Formula  System  Method  Br 4p contribution to the orbital occupied by the extra electron at the optimized anion geometry [%]  C 2s contribution to the orbital occupied by the extra electron at the optimized anion geometry [%]  C 2p contribution to the orbital occupied by the extra electron at the optimized anion geometry [%]  F 2p contribution to the orbital occupied by the extra electron at the optimized anion geometry [%]  Proportion of the added electron's orbital lying outside the occupied shells of the free atoms at the optimized anion geometry [%]
gaseous CF3Br  name: bromotrifluoromethane  ωB97M-V//ωB97X-D3(BJ)  64  12  11  8  4